[r2SCAN+U] CoTeO4 (P21/c): mh* (∥ b) = 5.2 m₀, hole effective mass mh* at 11° from [001] = 6.2 m₀, m* of holes at 11° from the normal to (100) = 11 m₀
[r2SCAN with spin–orbit coupling] cubic antiperovskite Ni3CuN: orbital moment per Ni atom (M ∥ a) = 0.025 μB, orbital moment per N atom (M ∥ a) = 0.003 μB